According to HSE06 ΔSCF on r²SCAN geometries, the Hf–vacancy complex (HfSi–VN) in β-Si3N4 (charge -1, on the N site with 3 Si at 1.73 Å, atom: Si with 3 N at 1.78 to 1.81 Å, 1.7 Å from the defect) (remark: such values missed their lab check; the frozen core may make Si's shifts 10 to 20% too large) has a core-level Si 2p binding-energy shift (relative to the perfect crystal) of -1.99 eV. At the rev-vdW-DF2 level, the reaction Mo(acac)3* + O* → Mo(CH3C(O)CC(CH3)O)(acac)2* + OH* on Mo(110) precovered with 6.8 O per nm² (1.75 nm² cell, acac: acetylacetonate) (remark: this method missed its lab check on clean surfaces' barriers; close to its periodic image, so may depend on the cell's size; the clean surface's cell may differ in width) shows an energy of the transition state less that on the clean surface, both relative to the gas of 2.53 eV. At the LDA on rescaled PBEsol geometries level, the cubic Rh (320) surface (Fm-3m) (unreconstructed, vicinal to (110)) (remark: not checked against measurements) shows a surface energy of 3.22 J/m². According to DFT (r2SCAN), interstitial H near the interface of orthorhombic HfO2(100) on amorphous SiO2 (6.4 Å into the amorphous SiO2 from interface 1, bonded to 1 O at charge +1, bonded to 1 Si at charge -1) (remark: one site in one model; a metastable level in HSE06; the H stays a proton, with its electrons on the stack's own atoms; the same calculation in HSE06 missed its lab check) has a transition level above valence band of orthorhombic HfO2 (+1/0) of 3.79 eV. At the DFT (r2SCAN) level, the antipolar o-phase of Hf0.5Zr0.5O2 with space group P 2_1/b 2_1/c 2_1/a (Pbca) (clamped to the polar phase's (101) plane at +1% biaxial strain, in its own lowest orientation, one quasi-random Hf16Zr16O64 cell) (remark: not checked against measurements) shows a shortest edge of the pseudocubic cell of 5.050 Å, a middle edge of the pseudocubic cell of 5.101 Å and a longest edge of the pseudocubic cell of 5.273 Å. At the hybrid DFT (HSE06) level, the Si–H complex (Si_C–H_i) in 4H-SiC (on the quasi-cubic site of C, net spin 1 μB at charge 0 and 0 μB at charge -1, in a metastable form at charge 0) (remark: one charge is never the lowest (negative U); such barriers missed their lab check, and real ones can be far lower) shows a classical capture barrier from the configuration-coordinate curves (electron capture at charge 0) of 1.14 eV, a Marcus capture barrier (electron capture at charge 0) of 1.33 eV, a classical capture barrier from the configuration-coordinate curves (hole capture at charge -1) of 1.68 eV and a Marcus capture barrier (hole capture at charge -1) of 1.01 eV. At the RPBE//r²SCAN+rVV10 level, the etch step (*Si)2(*SiCl)Si• + PF5(g) → (*Si)2(*SiCl)SiF + PF4(g) (the dangling bond taking F from PF5) on Si(100)-2×1 with the dangling bond of every dimer atom saturated by one Cl (1.18 nm² cell) (remark: not checked against measurements) shows an adsorption energy before reaction (negative if bound) of 0.11 eV, a reaction energy (from the separated reactants to the separated products) of -0.39 eV, a reaction energy (from the separated reactants to the adsorbed products, before desorption) of -0.31 eV and a desorption energy of the gaseous product of -0.08 eV. At the r²SCAN+rVV10 level, the etch step SF4(g) → F (on 2 Zn) + SF3 (on 1 O) (SF4 breaking its S-F bond) on bare wurtzite ZnO(10-10) (1.34 nm² cell) (remark: the saddle covers only a later part of the step) shows a change in the cell's outward dipole (at the transition state, from the surface before the step) of -0.43 e Å. At the hybrid DFT (HSE06) level, the C–vacancy complex (CB–VB) in cubic BN (F-43m) (charge 0, spin 1, about Cs symmetry, nucleus: N with 3 B at 1.51 to 1.52 Å, 2.75 Å from the atom with the most spin, mean of 2 alike) shows a principal ¹⁴N hyperfine value (smallest in size) of 11.8 MHz, a principal ¹⁴N hyperfine value (middle in size) of 12.2 MHz, a principal ¹⁴N hyperfine value (largest in size) of 55.2 MHz and a core-polarization part of the isotropic ¹⁴N hyperfine coupling of -14.3 MHz. At the DFT (r2SCAN) level, a Si vacancy near the SiO2/4H-SiC interface on the polar faces (model 3) (0.6 Å into the 4H-SiC from interface 1, the Si face, (0001), of 4H-SiC against SiO2, at a site bonded to 3 C + 1 O) (remark: one site in one model; one charge is only metastable; includes a wider rearrangement of the stack; the same calculation in HSE06 missed its lab check) shows a transition level above valence band of 4H-SiC (-3/-4) of 3.12 eV. At the hybrid DFT (HSE06) level, the Ge–Si complex (GeZr–SiZr) in monoclinic ZrO2 (P2_1/c) (in its lowest form at each charge) (remark: not checked against measurements) shows a lowest principal value of the elastic dipole (positive if it expands the crystal) (charge -2, Fermi level at the valence band top) of 7.6 eV, a middle principal value of the elastic dipole (positive if it expands the crystal) (charge -2, Fermi level at the valence band top) of 15.5 eV and a highest principal value of the elastic dipole (positive if it expands the crystal) (charge -2, Fermi level at the valence band top) of 21.3 eV. At the PBEsol on HSE06 geometries level, an O vacancy (charge +2; 5.2 Å into the amorphous Al2O3 from the interface; nearest its centre are O at 1.6 Å, Al at 2.0 Å and Al at 2.1 Å) in a stack of amorphous Al2O3/amorphous In3GaZn2O8 heterostructure (remark: atoms' shifts narrowly missed their lab check; one small model of the interface; includes a wider rearrangement of the stack) shows an initial-state Al 2p binding-energy shift caused by the defect (one atom 2.4 Å from the defect's centre) of 0.49 eV, an initial-state O 1s binding-energy shift caused by the defect (one atom 2.5 Å from the defect's centre) of 0.97 eV, an initial-state O 1s binding-energy shift caused by the defect (one atom 2.8 Å from the defect's centre) of 0.56 eV, an initial-state O 1s binding-energy shift caused by the defect (mean over 2 atoms 2.9 Å from the defect's centre) of 0.72 eV, an initial-state O 1s binding-energy shift caused by the defect (one atom 3.1 Å from the defect's centre) of 0.60 eV and an initial-state O 1s binding-energy shift caused by the defect (one atom 3.2 Å from the defect's centre) of 0.28 eV. At the harmonic transition-state theory on r²SCAN+rVV10//rev-vdW-DF2 level, HI dissociation (HI* → H* + I*) on CoSi2(111), Si terminated, at an I precoverage of 7.2 per nm² (1.12 nm² cell) (remark: the same calculation in rev-vdW-DF2 missed its lab check on clean surfaces' barriers) shows a log10 of the forward rate constant in s⁻¹ (200 °C) of 12.7, a log10 of the forward rate constant in s⁻¹ (300 °C) of 12.7, a log10 of the forward rate constant in s⁻¹ (400 °C) of 12.8, a log10 of the backward rate constant in s⁻¹ (300 °C, per site at unit coverages) of 9.8 and a log10 of the reaction probability per collision from the gas (300 °C, if the layer doesn't block it) of 0.0. According to DFT (r2SCAN), the Fe–P complex (FeGa–PN) in GaN (charge 0, C3v symmetry, local vibrational mode: the 2nd highest of 2, mainly a stretch of Fe-P, in a phonon gap) (remark: its lab check passed, but had no case like this) has a harmonic wavenumber of 445 cm-1. At the r²SCAN+rVV10//rev-vdW-DF2 level, dissociation of adsorbed N2 into 2 adsorbed N atoms on Si/Ti-terminated Ti5Si3(0001) (remark: the same calculation in rev-vdW-DF2 missed its lab check; run without spin, with rev-vdW-DF2's change with spin added; the program warned about an electronic state) shows an activation barrier from the adsorbed reactant of 0.74 eV and an energy of the transition state relative to the gas-phase reactant of -1.84 eV. At the r²SCAN+rVV10 on r²SCAN geometries level, Ni_i in amorphous InGaZnO4 (charge +2, mean over cells) (remark: not checked against measurements; a learned potential made the glass) shows a barrier to migrate 10 Å from its lowest site of 2.15 eV. At the LC-ωPBE-D3(BJ)/SMD//B3LYP-D4 level, the hydrolysis of the Si–Br bond in Si(SiH3)3–Br (a cluster model of halogen-etched silicon) in aqueous solution (4 further explicit waters, in pure water, associative path) (remark: this method missed its lab check; rough, as its top isn't a saddle) shows a Gibbs energy barrier at 25 °C (largest rise from the reactants or any minimum reached first) of 35.8 kJ/mol and a log10 of the Eyring rate per bond in s⁻¹ (25 °C, in pure water) of 6.5. According to r²SCAN+rVV10, polar orthorhombic (Pca21) ZrO2 with Sn on 6.25% of the cation sites ((001) film at 0% biaxial strain, one quasi-random Zr30Sn2O64 cell, uniform polarization reversal through the tetragonal structure) has a mean travel of the anions relative to the cations of 0.559 Å and an effective charge of an anion over its travel of -1.96 e. According to PBEsol on r²SCAN geometries, Re replacing Si (ReSi) in orthorhombic TiSi2 (Cmcm) (the lowest of the inequivalent sites, rich limits set by the pure elements or spontaneous vacancies, ignoring other compounds) (remark: not checked against measurements) has a solution energy (Ti-rich, Re from bulk Re) of 0.48 eV and a solution energy (Si-rich, Re from bulk Re) of 1.48 eV. According to optB86b-vdW, a parallel bilayer of H-WTe2 on HfS2 sliding from AbC AbA to AbC BcB stacking (sites lettered from the bottom, anions in capitals, strained to a common lattice) (remark: not checked against measurements; rough, as the gap is nearly or fully closed) has a change in the electrostatic potential step (vacuum above minus below) of -27.4 mV and a switchable 2D polarization (half the magnitude of the change in the vertical dipole per area) of 0.121 pC/m. At the DFT (r2SCAN) level, the Si–Y complex (SiGe–YGe) in α-quartz GeO2 (charge -1) shows a Bader charge of O (one atom 0.8 Å from the defect's centre) of -1.54 e, a Bader charge of O (one atom 2.3 Å from the defect's centre) of -1.44 e, a Bader charge of O (one atom 2.5 Å from the defect's centre) of -1.29 e, a Bader charge of O (one atom 2.7 Å from the defect's centre) of -1.45 e, a Bader charge of O (one atom 3.0 Å from the defect's centre) of -1.43 e and a Bader charge of O (one atom 3.3 Å from the defect's centre) of -1.29 e. According to r²SCAN+rVV10, wurtzite Zn0.67Mg0.33O doped with 16.7% Ca on the cation sites (stress-free, one quasi-random Zn24Mg16Ca8O48 cell, single domain) has a clamped-ion piezoelectric constant e33 of -0.39 C/m², an internal-strain part of the piezoelectric constant e33 of 2.23 C/m² and a clamped-ion elastic constant C33 of 249 GPa. According to HSE06 on r²SCAN geometries, an O atom (bonded to 3 In; 2.52 Å from the defect) at an O vacancy with one H 2.1 Å away (charge -1; as H on metal; the missing O was bonded to 3 In; the metals nearest to the vacant site are In at 1.6 Å, In at 1.8 Å, In at 2.1 Å, In at 3.6 Å and In at 3.8 Å) in a-In2O3 (remark: such values missed their lab check; a learned potential made the glass; it may ionize in a larger cell; metals trap two of the electrons, and in HSE06 such forms are almost never as stable as charge +1) has a quadrupole coupling C_Q of ¹⁷O of 5.46 MHz. According to HSE06 on r²SCAN geometries, an O atom (bonded to 2 In and 2 Ga; 3.43 Å from the defect) at interstitial H (charge +1; as a hydroxyl; nearest metals Ga at 2.6 Å, In at 2.7 Å, In at 2.8 Å, In at 2.8 Å and Ga at 3.1 Å) in amorphous In-Ga oxide (In:Ga = 2:1) (remark: such values missed their lab check; a learned potential made the glass; the sign means little, as η is near 1) has a quadrupole coupling C_Q of ¹⁷O of 1.65 MHz. According to r²SCAN+rVV10, the band of the wag of NH2 bonded to N and Ru (mixed with the N-N stretch of NH2 bonded to N and Ru; skeletal bend at Ru bonded to two N and two O; one mode per cell) at the reacting site after the step O-Ru(EtCp)* + N2H4 → O-Ru(NHNH2)* + EtCpH (earlier: Ru(EtCp)(dmpd) binds at O-H and loses dmpd as Hdmpd; dmpd = 2,4-dimethylpentadienyl) on α-cristobalite SiO2(101) with 4.9 single silanols per nm² (1.6 nm² cell) (remark: the product may have lower forms) has a share of the named motion in the band of 37 %. According to PBEsol on r²SCAN geometries, In diffusion via vacancies in cubic AlSc (Pm-3m) (starting from In on Sc's site and a vacancy of Sc, whose lowest pair has In moved to Al's site) (remark: not checked against measurements; the whole cell distorts, so it may depend on the cell's size; an upper bound; activation energies built on it missed their lab check) has a migration barrier (in all three dimensions) of 1.72 eV and a top of the highest hop in which the guest moves (above the lowest guest-vacancy pair) of 1.22 eV. According to optB88-vdW//rev-vdW-DF2, the reaction AlH(CH3)2* → Al(CH3)2* + H* on Al-terminated θ-CuAl2(001) precovered with 2.2 Me-amd per nm² (1.83 nm² cell, Me-amd: N,N'-dimethylacetamidinate) (remark: this method puts whole depositions too far uphill; the layer has a lower arrangement that the search missed) has a reaction energy (each species adsorbed separately) of 0.41 eV. At the LAK ΔSCF on r²SCAN geometries level, an O atom (of a hydroxyl; neighbours Ga at 1.89 Å (which has 5 O), Ga at 1.99 Å (4 O); H at 0.987 Å; 0.99 Å from the defect) at interstitial H (charge -1; as a hydroxyl; nearest metals Ga at 2.4 Å, Ga at 2.5 Å, Ga at 2.7 Å, Ga at 2.7 Å and Ga at 2.8 Å) in a-Ga2O3 (remark: a learned potential made the glass; metals trap two of the electrons; without the cell's charged background, about 0.2 eV higher per unit of positive charge) shows a core-level O 1s binding-energy shift (relative to its element's mean in the defect-free film) of 0.62 eV. According to detailed balance with unit sticking on rev-vdW-DF2, CH3CHNCH3 on η2-CuAl(001) with mixed Al/Cu termination (cell axes ordered b < c < a) (remark: this method missed its lab check on binding energies) has a log10 of the desorption rate constant in s⁻¹ (200 °C) of -0.2, a log10 of the desorption rate constant in s⁻¹ (300 °C) of 3.0 and a log10 of the desorption rate constant in s⁻¹ (400 °C) of 5.2. At the LAK on r²SCAN geometries level, an In atom (bonded to 6 O; 3.48 Å from the defect) at an O vacancy (charge +2; the missing O was bonded to 3 In and 1 Zn; nearest metals In at 2.5 Å, In at 2.6 Å, Zn at 2.7 Å, In at 2.9 Å and In at 3.4 Å) in a-In–Ga–Zn–O with cation ratio In:Ga:Zn = 3:1:1 (remark: such values missed their lab check, which had only other elements; a learned potential made the glass; the sign means little, as η is near 1) shows a quadrupole coupling C_Q of ¹¹⁵In of -145 MHz. At the r²SCAN+rVV10 level, the reaction OH* + phenol → OPh* + H2O (surface group's replacement) on hexagonal La2O3(0001) hydroxylated to 10.0 OH/nm² (1.20 nm² cell) (remark: not checked against measurements; a barrierless path may exist; a higher saddle may lie on the way; the product isn't quite the equation's; the saddle covers only a later part of the step; the saddle covers only part of the step) shows a reverse barrier (from the adsorbed products) of 0.11 eV. At the LAK on r²SCAN geometries level, a Zn atom (neighbours O at 1.93, 1.94 and 1.94 Å; H at 1.66 Å; nearest metal Zn at 2.80 Å; 1.66 Å from the defect) at an O vacancy with one H 2.4 Å away (charge -1; as H on metal; the missing O was bonded to 3 In and 1 Ga; the metals nearest to the vacant site are Ga at 1.4 Å, In at 1.9 Å, In at 2.1 Å, In at 2.5 Å and Ga at 3.4 Å) in a-InGaZnO4 (remark: such values missed their lab check; a learned potential made the glass; it may ionize in a larger cell; metals trap two of the electrons, and in HSE06 such forms are almost never as stable as charge +1) shows a quadrupole coupling C_Q of ⁶⁷Zn of -12.5 MHz and a field-gradient asymmetry η of 0.84.